We ran r²SCAN on an O atom (bonded to 3 Ga; 2.94 Å from the defect) at an O vacancy (charge 0; the missing O was bonded to 2 Ga and 1 Zn; nearest metals Ga at 1.4 Å, Zn at 1.8 Å, Ga at 2.1 Å, Ga at 3.3 Å and Zn at 3.3 Å) in amorphous Ga-Zn mixed oxide with a molar Ga-to-Zn ratio of 1:1 (remark: such values missed their lab check; a learned potential made the glass) and found that its ¹⁷O QCC (C_Q) is 5.85 MHz and its electric field gradient asymmetry parameter is 0.62. We ran HSE06 on O interstitial in an Mo(110)/amorphous Al2O3/Mo(110) stack (distance 8.8 Å to the electrode's outermost atomic plane, interface 1, in the a-Al2O3 layer, 8.9×10¹³ cm⁻²) (remark: one site in one model; includes another atom's leaving its site; includes a wider rearrangement of the stack; a lone defect's would differ; only one void was searched; not checked against measurements) and found that its formation energy with the electron reservoir at the electrode Fermi level and O2 molecules as the atomic reservoir is -3.86 eV. We ran PBEsol ΔSCF on r2SCAN+rVV10 geometries on a surface Ru atom (bonded to 6 Al and 4 Ru, and to 2 Cl of the adsorbate; 0.2 Å above the adsorbate-free surface's top heavy atom) beside reacted GeCl4 (split into ClGe (on Ru) and 3 × Cl (on Al and Ru)) on clean RuAl(110) surface (surface coverage 1.00 nm⁻²) (remark: its lab check passed, but had no case like this; other products may be lower) and found that its Ru 3d5/2 CLS relative to the substrate component is 0.24 eV. When a free pair of neutral chromium and selenium atoms (state: lowest found, energy reference: free atoms) is calculated with scalar-relativistic Hartree-Fock (remark: not checked against measurements), the interaction energy ΔE_int at 0.6 Å is 750.7 eV, the interaction energy ΔE_int at 0.7 Å is 459.5 eV, the interaction energy ΔE_int at 0.8 Å is 289.1 eV, the interaction energy ΔE_int at 0.9 Å is 182.7 eV, the interaction energy ΔE_int at 1 Å is 115.8 eV and the interaction energy ΔE_int at 1.1 Å is 73.17 eV.